Task: estimate the r2SCAN+rVV10 result for the etch step *HfF4 + *O + HF(g) + HF(g) → *HfF4-F + *O-H + HF(g) (HF splitting its H-F bond over HfF4 and O, with a second HF as the proton's relay) on amorphous HfO2 with 6.7 F per nm² (at a site where one Hf atom starts bonded to O at 1.96, O at 2.03, O at 2.03, F at 2.16, F at 2.18, F at 2.25, F at 2.43 Å, 1.19 nm² cell) (remark: one patch of a glass that a learned potential made; one site of one small amorphous model; the saddle covers only a later part of the step; the saddle may be that of another motion; the surface is metastable, as it has a lower form).
Answer: hafnium-fluorine distance in the transition-state geometry, for the bond that forms 1.91 Å, fluorine-hydrogen distance in the transition-state geometry, for the bond that forms 0.93 Å, oxygen-hydrogen distance in the transition-state geometry, for the bond that forms 0.97 Å, F-H distance at the transition state, a bond that the reaction breaks, shorter of two 2.46 Å, r‡(F-H), longer of two cleaved bonds 4.30 Å and lower bound on ν‡, the imaginary frequency at the saddle point 157 cm-1